Simulation summary

Calculations on an O atom (bonded to 3 In and 1 Zn; 2.80 Å from the defect) at interstitial H (charge -1; as a hydroxyl; nearest metals Zn at 2.5 Å, Zn at 2.6 Å, Zn at 2.7 Å, In at 2.9 Å and Zn at 3.2 Å) in amorphous In-Zn-O with In:Zn = 1:1 with LAK on r²SCAN geometries (remark: such values missed their lab check; a learned potential made the glass; it may ionize in a larger cell; metals trap two of the electrons, and in HSE06 such forms are almost never as stable as charge +1) yield a nuclear quadrupole coupling constant C_Q of ¹⁷O of 2.60 MHz.

Calculations on Li at the Mg position adjacent to N at the O position in MgO (space group Fm-3m) (charge 0, spin 1, about C2v symmetry, nucleus: Mg with 5 O at 2.03 to 2.12 Å and 1 N at 2.19 Å, 2.19 Å from the atom with the most spin, mean of 4 alike) with r²SCAN on HSE06 geometries (remark: the sign means little, as η is near 1) yield a CQ(²⁵Mg) of 1.10 MHz.

With DD-r²SCAN, we obtain for Sn at the Si position adjacent to the Na interstitial in low quartz (SiO2) (energetically preferred configuration in each charge state) (remark: not checked against measurements) a trap level Et − Ev (+1/0) of 6.69 eV.

With DFT-HSE06, we obtain for interstitial Pt diffusion in zincite (ZnO) (path: the lowest for long-range travel within one plane, charge 0) (remark: a rival form or path lies close; not checked against measurements) a migration volume (positive if pressure raises the barrier) of -0.1 Å³, a ∂Em/∂ε_biax in the (001) plane, tensile strain positive of -61 meV/%, a min. dE_m/dε over orientations (uniaxial stress ∥ [100], tensile ε > 0) of -41 meV/% and a highest change in migration barrier per unit tensile strain over all orientations, uniaxial stress along [100] of 1 meV/%.

Calculations on the reaction O-H* + ZrCl4 → O-ZrCl3* + HCl (first ligand exchange) on hydroxylated α-Al2O3 (0001) with terminal and bridging OH densities of 5.1 and 5.1 nm⁻² respectively (lateral cell size 1.37 nm²) with r²SCAN+rVV10 (remark: this method missed its lab check on barriers; other bonds change too) yield an E(TS) − E(adsorbed reactants) of 1.10 eV and an overall ΔE‡ including the desorption step (greatest rise from any state to any that follows it) of 1.30 eV.

With harmonic transition-state theory on optB88-vdW//rev-vdW-DF2, we obtain for the reaction HCOOH* → HCOO* + H* on Ru(10-15) precovered with 8.9 O per nm² (1.35 nm² cell) (remark: the same calculation in rev-vdW-DF2 missed its lab check on clean surfaces' barriers; the layer rearranges into a higher form than its reference, and a lower one may exist; the search may have missed a lower arrangement of the layer) a log10 of the forward rate constant in s⁻¹ at 200 °C of 5.3, a log10 of the forward rate constant in s⁻¹ at 300 °C of 6.7, a log10 of the forward rate constant in s⁻¹ at 400 °C of 7.7 and a common logarithm of the rate constant of the back reaction in s⁻¹ per site, at 300 °C and unit coverages of 5.2.

With DFT-HSE06, we obtain for Ni at the Hf position in zircon-type HfSiO4 (charge 0, spin 1, about C1 symmetry, nucleus: Si with 4 O at 1.61 to 1.64 Å, 3.58 Å from the atom with the most spin) a N↑ − N↓ in the atom's Voronoi cell of 0.003 electrons, a PAW-sphere s spin population of the atom of 0.001 electrons, a local p-channel spin population (PAW-sphere projection) of 0.002 electrons and an integrated d spin density inside the atomic PAW sphere of 0.001 electrons.

With r²SCAN molecular dynamics, we obtain for the recoil ejection of O from the surface of monoclinic HfO2(001) after amination, with bridging NH2 (3.8 per nm²) and bridging OH (3.8 per nm²) (O atom 2.63 Å below the topmost atom, with 3 O-Hf bonds to the surface, 12.42 eV recoil along the outward surface normal, 1.06 nm² cell, 0 K, single trajectory) an atomic-sphere magnetic moment of the O at t = 42.02 fs of 0.95 μ_B, an atomic-sphere magnetic moment of the O at t = 51.02 fs of 1.06 μ_B, an atomic-sphere magnetic moment of the O at t = 63.02 fs of 1.17 μ_B and an atomic-sphere magnetic moment of the O at t = 75.02 fs of 1.24 μ_B.

With DD-RSH-CAM, we obtain for C on Zn's site in zinc-blende ZnS (space group F-43m) a nearest-neighbor C-S distance (charge state -2) of 1.78 angstrom and a magnitude of the C displacement from its lattice site for defect charge -2 of 1.67 angstrom.

Calculations on B at the Ga position adjacent to a N interstitial in wurtzite GaN (space group P6_3mc) (charge +1, Cs symmetry, local vibrational mode: the 8th highest of 8, in a phonon gap) with DFT-r2SCAN (remark: its lab check passed, but had no case like this) yield a harmonic frequency ω of 389 cm-1, a harmonic LVM frequency (defect nitrogen as ¹⁵N instead of ¹⁴N) of 385 cm-1, a harmonic vibrational frequency with the defect's ¹¹B replaced by ¹⁰B of 390 cm-1 and a harmonic LVM frequency (¹⁵N instead of ¹⁴N on one atom 1.27 Å away from the defect nitrogen) of 386 cm-1.

Calculations on a bilayer of PtSSe (Se-Pt-S from the bottom) on PtSe2 in AbC BaC stacking (stacking order: bottom → top, anions: uppercase, in-plane lattices: strained to match) with rev-vdW-DF2 (remark: not checked against measurements) yield a potential step (top vacuum minus bottom vacuum) of -775.6 mV, an interlayer shear mode (SM) frequency for rigid layers of 18.6 cm-1 and a rigid-layer LBM frequency of 27.2 cm-1.

Calculations on the gas-phase dissociation V(NMe2)2⁺ → V(NMe2) + NMe2⁺ (rearranged) with ωB97M-V//ωB97X-D3(BJ) (remark: not checked against measurements) yield a 0 K dissociation energy of 2.83 eV.

Calculations on an O atom (bonded to 2 In and 1 Ga at 1.87 to 2.10 Å) in amorphous In-Ga oxide (In:Ga = 2:1) (defect-free, quenched sample 4) with HSE06 on r²SCAN geometries (remark: such values missed their lab check; a learned potential made the glass) yield a nuclear quadrupole coupling constant C_Q of ¹⁷O of 5.51 MHz.

Calculations on the reaction Ir(C2H4)2(Cp)* + O* → Ir(C2H4)2* + cyclo[CH(O)CHCHCHCH]* on Ir(100) with RPBE//rev-vdW-DF2 (remark: the path may rise further; a lower minimum lies just before the saddle; only an estimate, as no saddle converged) yield an E_act vs. separately adsorbed reactants of 0.31 eV.

With DFT-r2SCAN, we obtain for Zn2SnO4 (P4122) with a 1.56% Cl fraction on the O sublattice (7.7×10²⁰ cm⁻³) (periodic array of neutral dopants, site beside 3 Zn and 1 Sn, at the undoped r2SCAN lattice, no spin-orbit coupling) (remark: the same calculation in HSE06 missed its lab check) a height of the Fermi level above the valence band top of 2.984 eV, a blue shift of the absorption edge of 0.974 eV, an optical effective mass of electrons m*_opt of 0.402 m_e and an unscreened Drude plasma energy of 1.63 eV.

With r²SCAN ΔSCF on HSE06 geometries, we obtain for an N atom (bonded to 4 Ga at 1.91 to 1.99 Å; 2.1 Å from the defect's centre; 1.5 Å into the GaN from the interface at the Ga face (0001) of GaN) at a Ga dangling bond (backed by three N) with added O (charge -1; 0.2 Å into the GaN from the interface at the Ga face (0001) of GaN) in a stack of SiO2 on the polar faces of GaN (remark: atoms' shifts narrowly missed their lab check; one small model of the interface) a ΔEB(N 1s) with respect to the mean EB inside the GaN without the defect of -0.75 eV.